{"compound": "a Si dangling bond (backed by two Si and one O) near the interface of HfO2 on Si(001)", "system": "0.6 Å into the Si from interface 2, the lower (001) face of Si against HfO2, total charge 0, reaction: Si• + HCl → Si-Cl + H", "method": "LC-ωPBE", "remark": "one path at one site in one model; the released atom ends up bonded, not free; not checked against measurements", "E_FS relative to neutral DB + HCl(g) [eV]": -0.01}